First-principles data

amorphous gallium zinc oxide with an atomic Ga:Zn ratio of 1:2, O atom (bonded to 2 Ga and 1 Zn; to 2 Ga and 2 Zn without the defect; 3.07 Å from the defect) at an O vacancy (charge 0; the missing O was bonded to 4 Zn; nearest metals Zn at 1.4 Å, Zn at 1.4 Å, Zn at 1.7 Å, Zn at 3.1 Å and Zn at 3.4 Å)
functional: HSE06 on r2SCAN geometries
remark: such values missed their lab check; a learned potential made the glass
C_Q(¹⁷O): 3.95 MHz